First-principles data

polar orthorhombic ZrO<sub>2</sub> (space group 29) with a cation-site Sn fraction of 6.25%, (001) film at 0% biaxial strain, one quasi-random Zr30Sn2O64 cell by r2SCAN+rVV10 -> ECN(Sn) 6.4, mean bond length of tin atoms 2.112 angstrom, ECN(Zr) 6.7, mean bond length of zirconium atoms 2.146 angstrom, ECN(O) 3.4, mean bond length of oxygen atoms 2.143 angstrom
(100) TiO<sub>2</sub>/SnO<sub>2</sub> SL (anatase), 2 and 1 cation planes in turn, stress-free, space group Imma by r2SCAN+rVV10 (remark: not checked against measurements) -> effective co-ordination number of tin 5.9, maximum Sn displacement from the ideal position 0.05 angstrom, maximum O displacement from the ideal position 0.08 angstrom